DFT results

Formula  System  Functional  Remark  Result
clean (100) facet of the cubic polymorph of TaN (distorted structure)  surface Ta atom (bonded to 5 N, and to N of the adsorbate; 0.6 Å below the adsorbate-free surface's top heavy atom; one of 2 alike) beside intact adsorbed N2H4, at a coverage of 0.65/nm²  PBEsol ΔSCF on r2SCAN+rVV10 geometries  its lab check passed, but had no case like this; the thin slab distorts; the surface is metastable, as it has a lower form; the slab is probably too thin, so it may be 0.4 eV off; its calibration, in a metal, may not carry over  Ta 4f7/2 binding energy (referenced to the Fermi level, calibrated to one measured line) 23.63 eV
pristine Ta(110)  surface Ta atom (bonded to 10 Ta, and to C and F of the adsorbate; 0.1 Å above the adsorbate-free surface's top heavy atom; one of 3 alike) beside reacted hexafluorobutadiene (split into 4 × F (on Ta) and C4F2 (on Ta)), at a coverage of 0.81/nm²  RPBE ΔSCF on r2SCAN+rVV10 geometries  its lab check passed, but had no case like this; other products may be lower  Ta 4f7/2 binding energy (referenced to the Fermi level, calibrated to one measured line) 22.25 eV; XPS chemical shift of Ta 4f7/2 from the substrate component 0.69 eV
clean α-Al<sub>2</sub>O<sub>3</sub>(0001)  Ta atom (bonded to 5 N) of intact adsorbed Ta(NMe2)5, at a coverage of 0.73/nm²  PBEsol ΔSCF on r2SCAN+rVV10 geometries  its lab check passed, but had no case like this; partly dissociated, with a bond stretched by over 18%; its calibration, in a metal, may not carry over; at best metastable, as a reacted form is lower; less sure for a transition metal in a compound  BE(Ta 4f7/2) relative to E<sub>vac</sub> of the surface prior to adsorption (single-line experimental calibration) 30.25 eV